Calculated properties

At the r2SCAN+rVV10 with HSE06 band edges level, HfTe5(010) on Te(10-10) (remark: this method failed a lab check: a barrier's change between two metals on one substrate) shows an electron injection barrier of 0.23 eV and a hole injection barrier of 0.18 eV. According to r2SCAN+rVV10 with HSE06 band edges, Y2C3(110) on SrBiO3(010) (remark: this method failed a lab check: a barrier's change between two metals on one substrate) has an electron injection barrier of -0.61 eV and a hole injection barrier of 1.70 eV.